First-principles data

| compound | case | functional | remark | ⁶⁹Ga Fermi-contact hyperfine constant [MHz] | ⁶⁹Ga principal HFCC (smallest in magnitude) [MHz] | intermediate-magnitude principal value of the ⁶⁹Ga hyperfine tensor [MHz] | ⁶⁹Ga HFC tensor principal value of greatest magnitude [MHz] |
|---|---|---|---|---|---|---|---|
| Ga$_2$O$_3$ (amorphous) | Ga atom (neighbours O at 1.82, 1.87, 1.87 and 1.89 Å; nearest metal Ga at 2.82 Å; 2.04 Å from the defect) at an O vacancy (charge +1; the missing O was bonded to 3 Ga; nearest metals Ga at 1.9 Å, Ga at 2.0 Å, Ga at 2.2 Å, Ga at 3.1 Å and Ga at 3.3 Å) | r²SCAN | not checked against measurements; a learned potential made the glass; this method's Ga and In couplings were 30 to 70% too small in two measured radicals; the isotropic part lacks core polarization; this form is never the stable one in HSE06 | 157 | 148 | 149 | 174 |
| amorphous oxide of Ga and Zn in the atomic ratio 5:1 | Ga atom (neighbours O at 1.89, 1.93, 2.04 and 2.17 Å; H at 1.97 Å; nearest metal Ga at 2.72 Å; 1.76 Å from the defect) with the most spin in its sphere at an O vacancy holding one H (charge 0; as H on metal; the missing O was bonded to 2 Ga and 1 Zn; nearest metals Ga at 1.8 Å, Zn at 2.0 Å, Ga at 2.2 Å, Ga at 2.6 Å and Ga at 2.8 Å) | r²SCAN | not checked against measurements; a learned potential made the glass; this method's Ga and In couplings were 30 to 70% too small in two measured radicals; the isotropic part lacks core polarization; this form is never the stable one in HSE06 | 2002 | 1960 | 1961 | 2084 |
| amorphous oxide of Ga and Zn in the atomic ratio 1:1 | Ga atom (neighbours O at 1.81, 1.81, 1.85 and 1.91 Å; nearest metal Ga at 2.96 Å; 4.61 Å from the defect) at an O vacancy (charge +1; the missing O was bonded to 1 Ga and 2 Zn; nearest metals Ga at 1.6 Å, Zn at 1.6 Å, Zn at 2.5 Å, Ga at 3.3 Å and Ga at 3.3 Å) | r²SCAN | not checked against measurements; a learned potential made the glass; this method's Ga and In couplings were 30 to 70% too small in two measured radicals; the isotropic part lacks core polarization; this form is never the stable one in HSE06 | 53.8 | 49.5 | 49.9 | 62.0 |
| a-InGaZnO$_4$ (low density, 5.53 g/cc) | Ga atom (neighbours O at 1.80, 1.81 and 1.85 Å; nearest metal In at 2.99 Å; 2.04 Å from the defect) at an O vacancy (charge +1; the missing O was bonded to 3 In and 1 Ga; nearest metals In at 1.8 Å, Ga at 2.0 Å, In at 2.5 Å, In at 2.6 Å and Zn at 3.2 Å) | r²SCAN | not checked against measurements; a learned potential made the glass; this method's Ga and In couplings were 30 to 70% too small in two measured radicals; the isotropic part lacks core polarization; this form is never the stable one in HSE06 | 615 | 570 | 574 | 702 |
| amorphous oxide of In and Ga in the atomic ratio 1:5 | Ga atom (neighbours O at 1.85, 1.88 and 1.91 Å; H at 1.57 Å; nearest metal In at 3.18 Å; 1.56 Å from the defect) at an O vacancy holding one H (charge 0; as H on metal; the missing O was bonded to 1 In and 2 Ga; nearest metals Ga at 1.9 Å, In at 2.1 Å, Ga at 2.1 Å, Ga at 3.1 Å and Ga at 3.6 Å) | HSE06 on r2SCAN geometries | not checked against measurements; a learned potential made the glass; this method's Ga and In couplings were 30 to 70% too small in two measured radicals; the isotropic part lacks core polarization; this form is never the stable one in HSE06 | 221 | 208 | 208 | 248 |
| amorphous mixed oxide of indium, gallium and zinc in the atomic proportions 1:4:1 | Ga atom (neighbours O at 1.83, 1.85, 1.87 and 1.94 Å; nearest metal Zn at 2.78 Å; 4.77 Å from the defect) at an O vacancy (charge +1; the missing O was bonded to 1 Ga and 2 Zn; nearest metals Zn at 1.6 Å, Ga at 2.0 Å, Zn at 2.2 Å, Ga at 3.2 Å and In at 3.6 Å) | HSE06 on r2SCAN geometries | not checked against measurements; a learned potential made the glass; this method's Ga and In couplings were 30 to 70% too small in two measured radicals; the isotropic part lacks core polarization; this form is never the stable one in HSE06 | 41.3 | 39.1 | 39.2 | 45.8 |